Simulation summary

According to DFT-r2SCAN, rock-salt strontium oxide has a ρ_calc of 5.01 g cm⁻³, a decomposition energy (negative if stable) of -830 meV atom⁻¹ and an E_coh of 5.29 eV per atom. When it is measured, the density is 5.1 g/cm³ (rock-salt) and the cohesive energy is 5.2008 eV per atom (cubic, 0 K). At the DFT-r2SCAN level, Sc3Hf2N (space group P63/mmc) shows a volume per atom of 19.9 Å³/atom. At the DFT-r2SCAN level, strontium metasilicate (space group C2/c) shows a volume per atom of 13.8 Å³/atom. According to DFT-r2SCAN, BaRu4P3 (space group P4/mmm) has a volume per atom of 17.6 Å³/atom. At the DFT-r2SCAN level, NaZrPd6 (space group I4/mmm) shows a volume per atom of 15.9 Å³/atom. At the r²SCAN+rVV10 level, AgAu3Bi2 (space group R-3m) shows a ρ_calc of 14.58 g cm⁻³, a decomposition energy (negative if stable) of 51 meV atom⁻¹, an E_coh of 3.27 eV per atom and an electronic DOS g(E_F) of 0.23 per eV per atom. At the DFT-r2SCAN level, V2RuPd (space group P4/nmm) shows a ρ_calc of 9.23 g cm⁻³, a decomposition energy (negative if stable) of 59 meV atom⁻¹, an E_coh of 5.22 eV per atom and an electronic DOS g(E_F) of 0.63 per eV per atom. At the DFT-r2SCAN level, Li2Sr3Y2Mg11N12 (space group C2/m) shows a magnetic moment per atom of 0.00 μ_B/atom. According to DFT-r2SCAN, TiMoB3 (space group Cmcm) has an enthalpy of formation of -0.87 eV per atom. According to DFT-r2SCAN, GaTaO4 (space group C2/m) has a magnetic moment per atom of 0.00 μ_B/atom. According to r²SCAN+rVV10, Rb2CuTaTe2Se2 (space group Fdd2) has a ρ_calc of 5.14 g cm⁻³, a decomposition energy (negative if stable) of 16 meV atom⁻¹ and an E_coh of 3.99 eV per atom. At the DFT-r2SCAN level, MnRh2Zn (space group Fm-3m) shows a maximum atomic magnetic moment μ_max of 3.74 μB, a saturation magnetisation μ_0M_s of 0.00 T, a magnitude of the spin polarisation P at the Fermi energy of 0.00 % and a ferromagnetic stabilization energy relative to the lowest competing magnetic order of -158.3 meV per magnetic atom.